First-principles data

## a single Cu adatom at an A step (with a square microfacet), with Zn in every second site of its edge, of Cu(111)
transition-state theory on RPBE with r2SCAN+rVV10's prefactor results
remark: the same calculation in r2SCAN+rVV10 missed its lab check on barriers; the added element's arrangement is assumed
Γ$_{edge}$ per path for hops along the step foot at 25 °C: 4.3e+07 s⁻¹
Γ$_{edge}$ per path for hops along the step foot at 100 °C: 4.2e+08 s⁻¹
Γ$_{edge}$ per path for hops along the step foot at 250 °C: 5.8e+09 s⁻¹
Γ$_{edge}$ per path for hops along the step foot at 400 °C: 2.5e+10 s⁻¹